At the r2SCAN+rVV10 level, the etch step *OH + *OH → *O + H2O(g) (H2O forming from OH and a neighbouring OH; once the site has reacted with 2 HBr) on pristine bixbyite In₂O₃(111) (1.78 nm² cell) shows a O-H distance at the transition state (a bond that the reaction forms) of 1.09 Å, an oxygen–hydrogen separation in the transition state for the bond that breaks of 1.45 Å, a O-In distance at the transition state (a bond that the reaction breaks, shortest of 3) of 2.38 Å, a O-In distance at the transition state (a bond that the reaction breaks, longest of 3) of 3.80 Å and a lower-bound value of the transition structure's imaginary frequency of 227 1/cm.